Simulation summary

Bi2CeK3Se6 (#12)
functional: r2SCAN+rVV10
Bi-site Vzz: -2.51 ×10²¹ V/m²
Bi quadrupolar asymmetry parameter ηQ: 0.02
Bi NQCC (absolute value): 25.7 MHz
max. NQR freq. (Bi): 4.28 MHz

Ba2Cu5Ga4 (Fmmm)
functional: r²SCAN
D(EF): 0.41 per eV per atom

BeLi2B2O5 (#15)
functional: r²SCAN
cell volume per atom: 8.8 Å³ per atom

Cu2NiTa (#59)
functional: r²SCAN
unscreened free-electron (Drude) plasma energy: 4.02 eV
minimum unscreened plasma energy over polarizations: 2.54 eV
position of the lowest plasmon resonance: 16.00 eV
fraction of incident sunlight absorbed by an opaque specimen: 44 %
visible light transmittance of a 10 nm film: 19 %
hyperbolic window width: 0.00 eV

AuBa3 (#62)
functional: r²SCAN
n(Ba 5p) per atom summed over filled states: 6.0
EF-referenced center of mass of the occupied Ba 5p partial DOS: -14.52 eV
n(Au 5d) per atom summed over filled states: 9.8
EF-referenced center of mass of the occupied Au 5d partial DOS: -4.57 eV

MnLiP2S6 (#5)
functional: r2SCAN+rVV10
b-axis hole effective mass: 1.3 m_0
hole effective mass at 5 degrees from the direction perpendicular to the ab plane: 1.7 m_0
hole mass 5° off the a-axis: 4.5 m_0

AgAlSiS4 (I-4)
functional: r2SCAN with spin–orbit coupling
valence-band spin splitting: 36 meV
conduction-band spin splitting: 0.00 meV

MgSc3O (#8)
functional: r²SCAN
Js: 0.024 T
Fermi-level spin polarization: 15 %

Y3Si2S8Br (C2/c)
functional: r²SCAN
cell volume per atom: 22.1 Å³ per atom

C8H6N2O4 (#20)
functional: r2SCAN+rVV10
n(N 2p) per atom summed over filled states: 2.8
N 2p-band center vs. VBM (occupied states): -6.81 eV

SrLuAgS3 (C2/m)
functional: r²SCAN
b-axis hole effective mass: 0.32 m_0
effective hole mass along the crystallographic c axis: 0.68 m_0
effective mass of holes normal to the (100) plane: 18 m_0

AuCs4Br7 (#12)
functional: r2SCAN+rVV10
minimum Au–Br interatomic distance: 2.44 angstrom
nearest-neighbour spacing d(Br–Br): 2.78 angstrom
minimum Cs–Br interatomic distance: 3.48 angstrom

TaZrGe2Sb2 (#99)
functional: r²SCAN
ratio of absorption cross-section to particle volume for a small sphere suspended in water at wavelengths of 400 to 700 nm: 7.3 μm²/μm³
ratio of absorption cross-section to particle volume for a small sphere suspended in water at wavelengths of 700 to 1350 nm: 4.1 μm²/μm³

Rb4PuF10 (P4/m)
functional: HSE
calculated bandgap energy: 3.76 eV

Pd6HfMg (#123)
functional: r²SCAN
E_form: -0.70 eV atom⁻¹

La2GeS (#141)
functional: HSE
calculated bandgap energy: 0.00 eV